At the RPBE on rescaled r2SCAN geometries level, a free-standing 0.57 nm thick (110) film of CuAl2 (space group I4/mcm) (5 atomic layers, both faces Al-terminated and cut 1.35 Å above the next Al layer, with 4.9 F atoms/nm² adsorbed in an ordered layer on the top face, 300 K, current along [1-1-1]) (remark: not checked against measurements) shows a conductance per unit width in the ballistic limit of 4.93 G₀/nm, a ballistic Landauer conductance per cross-sectional area G/A of 0.663 ×10¹⁵ S/m², a ballistic conductance per unit area relative to bulk of 0.682, a σ/σ_bulk (same constant τ) of 0.420 and a ballistic conductance normalized to the clean-film value in the same crystallographic direction of 0.633.